DFT results

## MoAgSi2 in No. 12
r²SCAN results
energy of formation: -0.2 eV per atom

## BaZrO2 in P42/mmc
r²SCAN results
energy of formation: -2.8 eV per atom

## MgNiF5 in No. 15
r²SCAN results
energy of formation: -2.7 eV per atom

## Ni4Si3 in No. 62, spin-restricted
r²SCAN results
energy of formation: -0.5 eV per atom

## NaGaSn in No. 216
r2SCAN+rVV10 results
energy of formation: -0.1 eV per atom

## MoMnSb2 in Pnnm
r2SCAN+rVV10 results
energy of formation: -0.1 eV per atom

## Sr2La3Ti2V2N10 in No. 139
r²SCAN results
energy of formation: -1.6 eV per atom

## GeAs2Se5 in No. 113, spin-restricted
r2SCAN+rVV10 results
energy of formation: -0.1 eV per atom

## Zr3Ni4Bi4 in No. 215
r²SCAN results
energy of formation: -0.4 eV per atom

## Cr2SiOSe4 in R3m
r2SCAN+rVV10 results
energy of formation: -1.1 eV per atom

## TiF4 (titanium tetrafluoride) in No. 113
r2SCAN+rVV10 results
energy of formation: -3.7 eV per atom
experiment: TiF4 (amorphous): formation enthalpy -1649 kJ/mol

## MoMnP in No. 62
r²SCAN results
energy of formation: -0.5 eV per atom

## CaCr2Bi2 in I4/mmm
r²SCAN results
energy of formation: -0.2 eV per atom

## ordered NiGa0.5Al1.5As in No. 156, spin-restricted
r²SCAN results
energy of formation: -0.3 eV per atom

## HfTiMnNiSi2 in P31m
r2SCAN+rVV10 results
energy of formation: -0.7 eV per atom

## AlSbSiO6 in No. 30
r2SCAN+rVV10 results
energy of formation: -2.5 eV per atom

## Y3Co13Al2 in No. 65
r²SCAN results
energy of formation: -0.2 eV per atom

## Ta2O5 (tantalum pentoxide) in No. 12
r²SCAN results
energy of formation: -3.1 eV per atom
experiment: Ta2O5 (phase not stated): formation enthalpy -2027 kJ/mol, or -3.0014 eV/atom

## SrCaFeNbO6 in No. 15
r2SCANh results
energy of formation: -2.9 eV per atom

## Sr2InO3I in No. 129
r2SCAN+rVV10 results
energy of formation: -2.4 eV per atom

## Sr3IrO5 in No. 58
r²SCAN results
energy of formation: -2.4 eV per atom

## CaSn2O4 in No. 74
r²SCAN results
energy of formation: -2.1 eV per atom

## CrFe3As3 in No. 11
r2SCAN+rVV10 results
energy of formation: 0.0 eV per atom

## Mo2C (dimolybdenum carbide) in No. 141
r²SCAN results
energy of formation: -0.1 eV per atom
experiment: Mo2C (β, hexagonal, P63/mmc): formation enthalpy -46 kJ/mol (298 K)

## Ga3P4 in No. 1
r2SCAN+rVV10 results
energy of formation: -0.4 eV per atom

## Ba5C2F2 in No. 8
r²SCAN results
energy of formation: -1.4 eV per atom

## Y3CuAs2O2 in No. 160
r2SCAN+rVV10 results
energy of formation: -2.3 eV per atom

## GaTiSbO6 in No. 102
r2SCAN+rVV10 results
energy of formation: -2.4 eV per atom

## Ba2SrCu3O7 in No. 47
r²SCAN results
energy of formation: -1.8 eV per atom

## TiVGe in P-62m
revTPSS results
energy of formation: -0.6 eV per atom

## FeSc3O6 in No. 33
r2SCAN+U results
energy of formation: -3.3 eV per atom

## half-Heusler YNiBi in F-43m
MS2 results
energy of formation: -0.7 eV per atom